We ran DFT-HSE06 on hydrogen at an interstitial site (H(i)) in Cu2MgSiSeS3 in Cm (remark: further charges may be stable) and found that its trap level Et − Ev (+1/−1) is 1.20 eV and its trap depth Ec − Et (+1/−1) is 1.49 eV. When the (010) surface of Cu2CdGeSeS3 in Cm (a half-occupied layer of CuS termination above CuS, from the bulk band edges) is calculated with DFT-HSE06, the VBM depth below vacuum is 6.13 eV. When the (211) surface of UCo in I213 (ending in UCo over UCo and Co) is calculated with DFT-r2SCAN, the work function is 3.62 eV. When the Ru–Ta antisite pair in Ta-Ru compound TaRu7 in P-6m2 (charge: 0) is calculated with DFT-r2SCAN, the defect formation energy E_form of a closely spaced antisite pair is -0.22 eV.